Calculated properties

Q: What does DD-PBE0 on HSE06 geometries give for a Sr–Nb defect pair (Sr_Zr–Nb_Zr) in m-zirconium oxide (charge -2, spin 1/2, about C1 symmetry, nucleus: O with 3 Zr at 2.07 to 2.34 Å and 1 Nb at 2.29 Å, 2.29 Å from the atom with the most spin)?
A: The isotropic part of the ¹⁷O hyperfine tensor is -0.71 MHz, the ¹⁷O anisotropic hfi parameter (A∥ − a)/2 is -2.92 MHz and the ∫(ρ↑ − ρ↓) dV over the atom's Voronoi cell is 0.028 electrons.